Simulation summary

[GGA-PBEsol] CrCo7 (space group Fm-3m), Mn substituting for Cr, 1 in 4 (remark: doubtful): substitution energy = 0.07 eV